First-principles data

We ran r2SCAN-D4//ωB97X-D3(BJ) on gaseous La(NMe2)2(OH) (name: bis(dimethylamido)(hydroxo)lanthanum) (remark: not checked against measurements) and found that its ionisation energy (vertical) is 6.62 eV, its adiabatic IP is 6.25 eV, its VEA is 0.30 eV, its adiabatic electron affinity is 0.44 eV and its anion vertical detachment energy is 0.51 eV. We ran CCSD(T)//ωB97X-D3(BJ) on gaseous ZnCpCl (name: chloro(cyclopentadienyl)zinc) (remark: not checked against measurements) and found that its ionisation energy (vertical) is 9.18 eV, its adiabatic ionization energy (AIE) including structural rearrangement of the cation is 8.79 eV, its EA_ad (rearranged anion structure) is 0.51 eV and its anion vertical detachment energy (after anion rearrangement) is 2.37 eV. We ran CCSD(T)//ωB97X-D3(BJ) on gaseous Ni(MeCp)H (name: hydrido(methylcyclopentadienyl)nickel) (remark: not checked against measurements) and found that its ionisation energy (vertical) is 8.11 eV, its VEA is 1.19 eV, its adiabatic electron affinity is 1.24 eV and its anion vertical detachment energy is 1.69 eV. When gaseous PMe2Ph (name: dimethyl(phenyl)phosphine) is calculated with CCSD(T)//ωB97X-D3(BJ) (remark: not checked against measurements), the ionisation energy (vertical) is 8.21 eV and the adiabatic IP is 7.52 eV. When gaseous NbCl5(OMe2) (name: pentachloro(dimethyl ether)niobium) is calculated with B2GP-PLYP-D3(BJ)//ωB97X-D3(BJ) (remark: not checked against measurements), the ionisation energy (vertical) is 10.39 eV, the adiabatic IP is 9.49 eV, the VEA is 2.38 eV, the adiabatic electron affinity is 2.78 eV and the anion vertical detachment energy is 2.97 eV. When gaseous MnCp(CO)2(PH3) (name: dicarbonyl(cyclopentadienyl)(phosphine)manganese) is calculated with r2SCAN-D4//ωB97X-D3(BJ) (remark: not checked against measurements; the double hybrid and the other functionals disagree), the ionisation energy (vertical) is 7.28 eV and the adiabatic IP is 7.06 eV. When gaseous Ti(vinyl)4 (name: tetravinyltitanium) is calculated with CCSD(T)//ωB97X-D3(BJ) (remark: not checked against measurements), the ionisation energy (vertical) is 9.48 eV and the adiabatic ionization energy (AIE) including structural rearrangement of the cation is 5.20 eV. When gaseous Hf(OMe)4(SMe2) (name: (dimethyl sulfide)tetramethoxohafnium) is calculated with ωB97M-V//ωB97X-D3(BJ) (remark: not checked against measurements), the ionisation energy (vertical) is 8.97 eV, the adiabatic IP is 7.91 eV and the EA (adiabatic, anion made up of loosely associated fragments) is 0.06 eV. When gaseous Cu(acac)(NMe3) (name: (acetylacetonato)(trimethylamine)copper) is calculated with B2GP-PLYP-D3(BJ)//ωB97X-D3(BJ) (remark: not checked against measurements; the double hybrid and the other functionals disagree), the ionisation energy (vertical) is 7.49 eV and the adiabatic IP is 6.97 eV. We ran r2SCAN-D4//ωB97X-D3(BJ) on gaseous Nb(iPr)Cl4 (name: tetrachloro(isopropyl)niobium) (remark: not checked against measurements) and found that its ionisation energy (vertical) is 9.38 eV, its adiabatic IP is 8.13 eV, its VEA is 2.10 eV, its adiabatic electron affinity is 2.50 eV and its anion vertical detachment energy is 2.66 eV. When gaseous Si(OMe)3(Me-amd) (name: (N,N'-dimethylacetamidinato)trimethoxysilane) is calculated with B2GP-PLYP-D3(BJ)//ωB97X-D3(BJ) (remark: not checked against measurements), the ionisation energy (vertical) is 8.13 eV and the adiabatic IP is 7.51 eV. We ran B2GP-PLYP-D3(BJ)//ωB97X-D3(BJ) on gaseous Pt(CO)3(py) (name: tricarbonyl(pyridine)platinum) (remark: not checked against measurements) and found that its ionisation energy (vertical) is 8.35 eV, its adiabatic IP is 7.21 eV, its EA (adiabatic, anion made up of loosely associated fragments) is 1.23 eV and its anion VDE (anion is a weakly bound complex of fragments) is 1.71 eV.